Simulation summary

r2SCAN+rVV10 gives a tetragonal lanthanum oxychloride (001)/cubic nickel monoaluminide (110) junction (remark: this method missed its lab check) an out-of-plane ε∞ of the film of 3.95.
r2SCAN+rVV10 with HSE06 band edges gives an orthorhombic Bi2GeO5(110)/orthorhombic calcium zirconate (100) heterostructure a valence band offset of Bi2GeO5 with respect to CaZrO3 of 0.73 eV.
r2SCAN+rVV10 with HSE06 band edges predicts that P-4m2 HgCdTe2(100) [zincblende (110)] on I-42d CdSiAs2(110) has a valence band offset of HgCdTe2 with respect to CdSiAs2 of -0.12 eV and a conduction band offset of HgCdTe2 with respect to CdSiAs2 of -1.15 eV.
r2SCAN+rVV10 predicts that a hexagonal zinc oxide (10-10)/rhombohedral alumina(01-12) junction has an ideal work of separation of 1.39 J m⁻², a shortest interatomic distance across the interface of 1.86 Å and a potential step due to the interface dipole of 0.36 eV.
r2SCAN+rVV10 with HSE06 band edges gives cubic AuZn(110)/hexagonal tungsten disulfide (0001) (remark: this method failed a lab check: a barrier's change between two metals on one substrate) a Schottky barrier Φn of 0.53 eV and a Schottky barrier Φp of 0.97 eV.
r2SCAN+rVV10 predicts that Pm-3m HoHg(110) on I4/m CsAgO(110) (remark: this method failed a lab check: work of separation) has a work of separation W_sep of 2.02 J m⁻².
r2SCAN+rVV10 predicts that a tetragonal zirconia(100) (distorted by relaxation)/fcc gold(110) junction (remark: this method missed its lab check) has an out-of-plane ε∞ of the film of 5.27.
r2SCAN+rVV10 with HSE06 band edges gives an orthorhombic Sr2Sn(001)/trigonal hafnium diselenide (0001) heterostructure a valence band offset of Sr2Sn with respect to HfSe2 of 0.79 eV and a conduction band offset of Sr2Sn with respect to HfSe2 of 0.31 eV.
r2SCAN with HSE06 band edges gives a crystalline MoWN2 electrode on a-Al2O3, interfacial oxygen 4.5 nm⁻² (remark: a learned potential made the glass; doubtful) a Schottky barrier Φp of 3.096 eV.
r2SCAN with HSE06 band edges gives α-FeSi2/silicon(110), with interfacial Be (remark: this method failed its lab check) a Schottky barrier Φn of 0.48 eV and a Schottky barrier Φp of 0.64 eV.
r2SCAN with hybrid band edges predicts that the a-Ti0.8Al0.2O1.63N0.18–gallium nitride interface (remark: a learned potential made the glass) has a hole tunneling barrier of 0.468 eV.
r2SCAN with HSE06 band edges predicts that Pd2Ga/aluminum antimonide (001) (remark: this method failed its lab check) has a Schottky barrier Φn of 0.95 eV and a Schottky barrier Φp of 0.62 eV.
r2SCAN+rVV10 gives the ZnPS3 bilayer a normal stiffness Kn of 54.5 GPa/nm, a shear stiffness of 12.3 GPa/nm and an interlayer gap between outermost atomic planes of 3.283 Å.
r2SCAN+rVV10 with HSE06 band edges gives a cubic lead sulfide (111)/hexagonal cadmium sulfide (0001)A heterostructure (remark: this method missed its lab check) a valence band offset of PbS with respect to CdS of 1.63 eV and a conduction band offset of PbS with respect to CdS of -0.12 eV.
a dielectric-dependent hybrid with spin–orbit coupling gives β-AlGaO3/β-Al0.75Ga1.25O3 on β-AlGaO3(001) (remark: this method failed a lab check: barrier for holes) a valence band offset of β-AlGaO3 with respect to β-Al0.75Ga1.25O3 of -0.074 eV.
r2SCAN+rVV10 with HSE06 band edges predicts that Pnma MoO3(100) on Fm-3m SrF2(111) has a valence band offset of MoO3 with respect to SrF2 of -0.09 eV and a conduction band offset of MoO3 with respect to SrF2 of -5.96 eV.
r2SCAN+rVV10 gives I4/mmm WSi2(001) on I4/mcm Mo5Si3(100) a work of separation W_sep of 4.34 J m⁻², a shortest interatomic distance across the interface of 2.30 Å and a contact potential difference of 0.24 eV.
HSE06 with spin–orbit coupling predicts that the Si1−xGex (x = 0.875)/GaP1−xSbx (x = 0.125) interface grown on Si0.125Ge0.875(110) (remark: this method failed a lab check: barrier for electrons) has a conduction band offset of GaP0.875Sb0.125 with respect to Si0.125Ge0.875 of 0.212 eV.
r2SCAN with HSE06 band edges predicts that a crystalline Rh3Hf electrode on a-ZrO2, interfacial oxygen 2 nm⁻² (remark: a learned potential made the glass; doubtful) has a Schottky barrier Φp of 3.496 eV.
r2SCAN+rVV10 predicts that a hexagonal gallium nitride (10-10)/silicon carbide (111)B (F-43m) junction has an ideal work of separation of 3.20 J m⁻², a shortest interatomic distance across the interface of 1.61 Å and a potential step due to the interface dipole of -1.88 eV.
r2SCAN with HSE06 band edges predicts that Ru2Si/AlGaAs2(110) (remark: this method failed a lab check: a barrier's change between two contacts on one III–V crystal; this method failed a lab check: a barrier's change between two nitrides or other such compounds on Si or Ge) has a Schottky barrier Φn of 0.59 eV and a Schottky barrier Φp of 1.15 eV.
r2SCAN+rVV10 with HSE06 band edges gives a cubic rubidium chloride (100)/cubic hafnium oxide (110) heterostructure a valence band offset of RbCl with respect to HfO2 of -1.41 eV and a conduction band offset of RbCl with respect to HfO2 of -0.55 eV.
r2SCAN+rVV10 gives Pa-3 CuS2(100) on I-42m Cu2ZnGeSe4(001) a shortest interatomic distance across the interface of 2.24 Å and an interfacial dipole shift of 0.35 eV.
r2SCAN+rVV10 predicts that a hexagonal SrAgP(0001)/fluorite calcium fluoride (111) junction has a work of separation W_sep of 0.34 J m⁻², a shortest interatomic distance across the interface of 2.47 Å and an interfacial dipole shift of 0.31 eV.